With rev-vdW-DF2, we obtain for CNH adsorbed on the Si/Ti-terminated Ti5Si3(0001) surface (remark: the program warned about an electronic state; an adsorbed atom has sunk below the surface) a smallest bond length between C of the adsorbate and Ti of the surface of 2.14 Å, a smallest bond length between N of the adsorbate and Ti of the surface of 1.96 Å, a smallest bond length between H of the adsorbate and Ti of the surface of 2.02 Å and an adsorbate C–N bond length of 1.53 Å.